bare w-ZnO(10-10), surface Zn atom (bonded to 2 O, and to 2 F of the adsorbate; 0.2 Å above the adsorbate-free surface's top heavy atom) beside intact adsorbed MoF6, at a coverage of 0.75/nm² | PBEsol ΔSCF on r²SCAN+rVV10 geometries (remark: its lab check passed, but had no case like this; its calibration, in a metal, may not carry over; at best metastable, as a reacted form is lower; a bond of the surface opens) | E_B(Zn 2p3/2) (adsorbate-free surface E_vac = 0, calibrated to one experimental line): 1026.89 eV
bare zinc-blende ZnS(110), surface Zn atom (bonded to 3 S, and to Cl of the adsorbate; 0.3 Å below the adsorbate-free surface's top heavy atom) beside intact adsorbed SiMe3Cl, at a coverage of 0.82/nm² | HSE06 ΔSCF on r²SCAN+rVV10 geometries (remark: its lab check passed, but had no case like this; its calibration, in a metal, may not carry over) | E_B(Zn 2p3/2) (adsorbate-free surface E_vac = 0, calibrated to one experimental line): 1027.43 eV
bare, unpassivated (110) InAs, Zn atom (in C2H5Zn; bonded to C, and to As of the surface) of the adsorbed product of the step ZnEt2 → ZnEt* + Et*, at a coverage of 0.64/nm² | PBEsol ΔSCF on r²SCAN+rVV10 geometries (remark: its lab check passed, but had no case like this; its calibration, in a metal, may not carry over; the product may have lower forms) | E_B(Zn 2p3/2) (adsorbate-free surface E_vac = 0, calibrated to one experimental line): 1027.10 eV
bare Co(0001), Zn atom (bonded to 3 Co of the surface) of the adsorbed product of the step ZnEt* → Zn* + Et* (earlier: ZnEt2 dissociates at its bond to Et), coverage 1.19 per nm² | PBEsol ΔSCF on r²SCAN+rVV10 geometries (remark: its lab check passed, but had no case like this; its calibration, in a metal, may not carry over; the product may have lower forms) | E_B(Zn 2p3/2) (E_F = 0, calibrated to one experimental line): 1021.28 eV